Computed values

formula, symmetry, method, result
Y₂MgNi₄Sn₃, #115, DFT (r2SCAN), σ_abs/V for a small spherical nanoparticle in water at λ = 400–700 nm 22 μm²/μm³; σ_abs/V for a small spherical nanoparticle in water at λ = 700–1350 nm 7.2 μm²/μm³
MgZn₂MnS₄, #121, DFT (r2SCAN), "slope of E_g versus pressure 29.5 meV/GPa; calculated dE_g/d ln V -2.04 eV; calculated dE_g^dir/d ln V -2.04 eV; volume dependence of the magnetic moment, ∂ln m/∂ln V 0.04; bulk modulus B 69.0 GPa"
CaGa₂SnO₆, #148, r²SCAN shifted to the HSE06 gap, refractive index for 589 nm light polarised normal to the c axis 1.84; refractive index n_c at 589 nm 1.78
KScSe₄, #125, r²SCAN+rVV10, formation energy relative to the convex hull 28 meV/atom; cohesive energy of the solid 3.89 eV/atom; density ρ 4.49 g cm⁻³